Simulation summary

crystal; space group; case; theory; remark; result
cubic PtAg3; Pm-3m, #221; point defect Bi_Ag, substitution level 1/24; vdW-DF3-opt1; -; density of states N(E) averaged over approximately E_F ± 0.4 eV 0.276 states/eV per atom
Ba2AuSb; P4/mmm; La substituting for Ba, 1 in 16; vdW-DF3-opt1; -; density of states N(E) averaged over approximately E_F ± 0.4 eV 0.394 states/eV per atom
tetragonal HfRh2Ga; I4/mmm, #139; -; r2SCAN; -; density of states N(E) averaged over approximately E_F ± 0.4 eV 0.271 states/eV per atom
Sc6Al2N; Fm-3m; -; HSE06; -; density of states N(E) averaged over approximately E_F ± 0.4 eV 0.710 states/eV per atom
orthorhombic Sr3PdP4; Immm, #71; point defect Ba_Sr (8-fold site), substitution level 1/12; r2SCAN; -; density of states N(E) averaged over approximately E_F ± 0.4 eV 0.260 states/eV per atom
WMo8; I4/mmm; neutral O interstitial, 27-atom cell; r2SCAN; -; density of states N(E) averaged over approximately E_F ± 0.4 eV 0.609 states/eV per atom
U3As4; I-43d; Y substituting for U, 1 in 12; PBEsol; -; "density of states N(E) averaged over approximately E_F ± 0.4 eV 1.934 states/eV per atom; spin polarization near the Fermi level 76.60 %; net spin magnetic moment per cell 20.84 μ_B; largest local magnetic moment (spin contribution) 1.702 μ_B"
HfV3Ga2N2; P3m1; P substituting for N (next to 3 Hf and 3 V), 1 in 8; LDA; -; density of states N(E) averaged over approximately E_F ± 0.4 eV 0.664 states/eV per atom
rhombohedral PdAu2Sn3; R-3c, #167; point defect Ga_Sn, 16.7% Ga doping; AM05; -; density of states N(E) averaged over approximately E_F ± 0.4 eV 0.366 states/eV per atom
Ta2W2Ir; I4/mmm; -; LDA; -; density of states N(E) averaged over approximately E_F ± 0.4 eV 0.802 states/eV per atom
Sr2Cu3Al6; P-62m; -; v2-sregTM; doubtful; density of states N(E) averaged over approximately E_F ± 0.4 eV 0.418 states/eV per atom
tetragonal TiTa2Mo5; I4/mmm, #139; neutral point defect Ti_Mo (next to 8 Mo), 32-site supercell; r²SCAN+SOC; -; density of states N(E) averaged over approximately E_F ± 0.4 eV 0.883 states/eV per atom
tetragonal LaScGa2; P4/mmm, #123; point defect Sr_La, substitution level 1/8; PBEsol; -; density of states N(E) averaged over approximately E_F ± 0.4 eV 0.632 states/eV per atom
LaZr2Ga2; I4/mmm; neutral La interstitial, 25-atom cell; HSE06; -; density of states N(E) averaged over approximately E_F ± 0.4 eV 0.729 states/eV per atom
Ca2CuAu; Cmmm; -; HSE06; -; "density of states N(E) averaged over approximately E_F ± 0.4 eV 0.570 states/eV per atom; VRH shear modulus G 17.83 GPa; Hill Young's modulus E_H 46.63 GPa; Voigt-Reuss-Hill Poisson ratio ν_VRH 0.307; isotropic aggregate V_P 3.293 km s⁻¹; polycrystalline shear wave velocity 1.736 km s⁻¹"
monoclinic Pd5Te2; C2/m, #12; -; PBEsol; -; density of states N(E) averaged over approximately E_F ± 0.4 eV 0.541 states/eV per atom
tetragonal VNi12Ga3; P4/mmm, #123; -; PBEsol; -; "density of states N(E) averaged over approximately E_F ± 0.4 eV 0.891 states/eV per atom; spin polarization near the Fermi level -12.63 %; VRH shear modulus G 95.87 GPa; Hill Young's modulus E_H 250.5 GPa; second-order elastic constant C11 293.3 GPa; second-order elastic constant C12 177.0 GPa"
triclinic Fe4Rh4Ni5; P-1, #2; neutral point defect V_Rh, 26-site supercell; MS-PBEl; -; "density of states N(E) averaged over approximately E_F ± 0.4 eV 0.829 states/eV per atom; spin polarization near the Fermi level -25.26 %; net spin magnetic moment per cell 35.6 μ_B; largest local magnetic moment (spin contribution) 3.105 μ_B"
orthorhombic PuRuB4; Cmmm, #65; -; PBEsol; not the ground state; "density of states N(E) averaged over approximately E_F ± 0.4 eV 0.875 states/eV per atom; spin polarization near the Fermi level 69.35 %; largest local magnetic moment (spin contribution) 4.117 μ_B"
rhombohedral Sc7Cl12; R-3, #148; -; BLYP; -; density of states N(E) averaged over approximately E_F ± 0.4 eV 0.767 states/eV per atom
triclinic V4Ga3Si5; P1, #1; -; r2SCAN; -; density of states N(E) averaged over approximately E_F ± 0.4 eV 0.459 states/eV per atom
Pt2Se3Te; P2/m; -; BEEF-vdW; -; density of states N(E) averaged over approximately E_F ± 0.4 eV 0.316 states/eV per atom
orthorhombic La3Cu; Imm2, #44; neutral point defect La_Cu, 36-site supercell; PBEsol; -; density of states N(E) averaged over approximately E_F ± 0.4 eV 1.214 states/eV per atom
orthorhombic ordered Ta3Te1.5S0.5; Amm2, #38; -; rev-vdW-DF2; -; "density of states N(E) averaged over approximately E_F ± 0.4 eV 0.588 states/eV per atom; E_mix (ref. Ta3Te2 and Ta3S2, both I4/mmm) 7.983 meV atom⁻¹"